{"compound": "Sc4CS3", "space_group": "Cmmm", "method": "DFT (r2SCAN)", "remark": "metallic, and in good metals electrons carry most of the heat", "electronic thermal conductivity from the Wiedemann–Franz law at 300 K [W/mK]": 27, "bulk modulus divided by modulus of rigidity": 1.39, "longitudinal sound velocity [km/s]": 7.90, "S-wave velocity V_S [km/s]": 4.78, "average elastic wave velocity v_m [km/s]": 5.29, "Θ_D [K]": 618, "κ_L,min [W/mK]": 1.5}
{"compound": "Sr12Zn6In", "space_group": "Im-3", "method": "DFT (r2SCAN)", "G-modulus [GPa]": 9.6, "Young's modulus E [GPa]": 24.6, "Poisson's ratio": 0.28, "ρ [g/cm³]": 3.67, "bulk modulus [GPa]": 18.8, "universal anisotropy index (5G_V/G_R + K_V/K_R − 6)": 0.17}